{"compound": "Ca2Hf3S8 (calcium hafnium sulfide)", "space_group": "C2/m", "system": "600 K", "method": "r2SCAN meta-GGA", "κL,a [W m⁻¹ K⁻¹]": 1.5, "lattice thermal conductivity along the b axis [W m⁻¹ K⁻¹]": 1.8, "c-axis lattice thermal conductivity [W m⁻¹ K⁻¹]": 2.1}
{"compound": "Ta5B6", "space_group": "Cmmm", "system": "at 300 K", "method": "r2SCAN meta-GGA", "Λ_median of heat-carrying phonons [nm]": 150, "thermal-conductivity-weighted median phonon group velocity [km/s]": 2.8, "median τph (heat carriers) [ps]": 57}
{"compound": "cinnabar HgTe", "system": "mobile holes (h⁺)", "method": "r2SCAN + SOC", "remark": "The undoped crystal's own electrons and holes change the coefficient by 10 μV/K or more up to 10¹⁸ per cm³ at 600 K and up to 10¹⁹ at 900 K, and the second set's often at heavier doping and lower temperature too. Those values, of which some even have their sign reversed, hang on the gap, and on giving electrons and holes the same relaxation time. r2SCAN usually makes a gap too narrow. HSE06 gives these bands a gap of 0.89 eV", "largest ratio of power factor to scattering time at 300 K [×10¹⁰ W/(m K² s)]": 6.5, "largest ratio of power factor to scattering time at 600 K [×10¹⁰ W/(m K² s)]": 20, "largest ratio of power factor to scattering time at 900 K [×10¹⁰ W/(m K² s)]": 37}
{"compound": "SeS", "space_group": "C2", "system": "conduction electrons", "method": "r2SCAN + SOC", "largest ratio of power factor to scattering time at 300 K [×10¹⁰ W/(m K² s)]": 13, "largest ratio of power factor to scattering time at 600 K [×10¹⁰ W/(m K² s)]": 34, "largest ratio of power factor to scattering time at 900 K [×10¹⁰ W/(m K² s)]": 56}
{"compound": "Th2O9P2", "space_group": "Cmce", "system": "300 K", "method": "r2SCAN meta-GGA", "wavenumber below which modes carry 50% of the heat in a polycrystal with 100 nm grains [cm^-1]": 53, "wavenumber below which modes carry 90% of the heat in a polycrystal with 100 nm grains [cm^-1]": 225}
{"compound": "alpha-cristobalite SiO2", "method": "r2SCAN meta-GGA", "rms vibrational amplitude of silicon along a single axis at T = 298 K [Å]": 0.087, "rms vibrational amplitude of oxygen along a single axis at T = 298 K [Å]": 0.127}
{"compound": "Gd2MoO6 (gadolinium molybdenum oxide)", "space_group": "I41/acd", "method": "r2SCAN meta-GGA", "axial strain εa (%) at a volume strain of 1%": 0.38, "percentage change in lattice constant c for a volume change of 1%": 0.24}
{"compound": "CaIn2SnO6 (calcium indium tin oxide)", "space_group": "R3", "method": "r2SCAN meta-GGA", "wavenumber of the most intense infrared band [cm^-1]": 445, "absolute infrared intensity of the most intense band [km/mol]": 2352, "total integrated IR intensity [km/mol]": 6832, "frequency of the highest polar LO mode [cm^-1]": 633}